Computed values

GGA-PBEsol gives NbCo2 (P63/mmc) (-0.8% biaxial strain in the (0001) plane) a density of states within about 0.4 eV of the Fermi level of 1.478 states/eV per atom, a spin polarisation near the Fermi level of -3.67 %, a largest spin moment on one atom of 0.247 μB, an energy relative to the unstrained cell of 2.271 meV/atom and a mean in-plane stress, positive in tension of -3.406 GPa.

HSE predicts that Ni3Ir2PtCu9 (Cm, No. 8) has a density of states within about 0.4 eV of the Fermi level of 0.265 states/eV per atom, a spin polarisation near the Fermi level of -8.27 % and a largest spin moment on one atom of 1.127 μB.

PBEsol+SOC predicts that Sc3TiC2 (P6_3/mmc, No. 194) (P = 6 GPa) has a density of states within about 0.4 eV of the Fermi level of 1.195 states/eV per atom, a largest spin moment on one atom of 0.248 μB and a largest orbital moment on one atom, in size of 0.005 μB.

rVV10 gives C42H24N16S2 (P-1, No. 2) a density of states within about 0.4 eV of the Fermi level of 0.069 states/eV per atom, a shear modulus (Hill average) of 5.59 GPa, a Young's modulus (Hill average) of 14.91 GPa and a Poisson's ratio (Hill average) of 0.335.

r²SCAN gives ZrNbSe3Te (Pm, No. 6) (biaxially strained by +3% in the (001) plane) a density of states within about 0.4 eV of the Fermi level of 0.565 states/eV per atom.

rev-vdW-DF2 predicts that Nb2CN (P-3m1, No. 164) has a density of states within about 0.4 eV of the Fermi level of 0.401 states/eV per atom.

r²SCAN predicts that Ta4Al2CN (P-31m, No. 162) has a density of states within about 0.4 eV of the Fermi level of 0.334 states/eV per atom.

GGA-PBEsol predicts that Cu2SnSiH12 (P-1, No. 2) has a density of states within about 0.4 eV of the Fermi level of 0.125 states/eV per atom.

r²SCAN gives Li7Mg5Ni4Ag2 (Cm) (+1% biaxial strain in the (001) plane, other dimensions held) a density of states within about 0.4 eV of the Fermi level of 0.401 states/eV per atom, an energy relative to the unstrained cell of 1.135 meV/atom and a mean in-plane stress, positive in tension of 1.169 GPa.

BEEF-vdW gives Ti5NbCo6 (Immm) a density of states within about 0.4 eV of the Fermi level of 0.997 states/eV per atom.

optPBE-vdW predicts that Ni5Ge (Cmme, No. 67) (nonmagnetic calculation) has a density of states within about 0.4 eV of the Fermi level of 1.416 states/eV per atom.

SCAN+rVV10 gives Ba6Ni5Se15 (R32) a density of states within about 0.4 eV of the Fermi level of 0.570 states/eV per atom.